Simulation summary

Crystal; Method; Shortest bond from adsorbate C to surface Rh [Å]; Shortest bond from adsorbate O to surface Rh [Å]; Longest C-H bond length within the adsorbate [Å]; C-C bond length within the adsorbate [Å]; C-O bond length within the adsorbate [Å]; O-H bond length within the adsorbate [Å]
CH2CH2OH adsorbed on the Rh(111) surface; rev-vdW-DF2; 2.10; 2.21; 1.11; 1.50; 1.46; 0.98